Computed values

monoclinic HfO₂, Nb–N complex (NbHf–NO), charge -1, spin 1/2, on the O site with 4 Hf at a mean 2.20 Å, about C1 symmetry, nucleus: Hf with 7 O at 2.05 to 2.25 Å, 3.44 Å from the atom with the most spin / DD-PBE0 on HSE06 geometries / net spin on the atom (in its Voronoi cell): 0.004 electrons